DFT results

At the GGA-PBEsol level, ordered Mg0.5Cd0.5ZnSnO4 (#12) shows a ΔH_mix relative to MgZnSnO4 (Imma) and CdZnSnO4 (Imma) of 9.520 meV/atom.